Sr2CaMoO6 in C2/m by HSE06+BSE → binding energy of the first direct exciton 1.234 eV, energy of the lowest optically active exciton 3.075 eV
Ni2AuSi in P4/mmm by SevenNet-0 (machine-learned potential) → lowest optical phonon frequency at Γ (imaginary shown as negative) -134.7 cm⁻¹
In₅NP₄ in Imm2 by GFN1-xTB (tight binding) (remark: without LO-TO splitting) → ω_max(Γ) 407 cm⁻¹
Ga₂AlP₃ in C222, keeping the Ga₂AlAs₃ lattice by r2SCAN → mean nearest-neighbour distance 2.454 Å, average distance from the P site to its 4 nearest neighbors 2.456 Å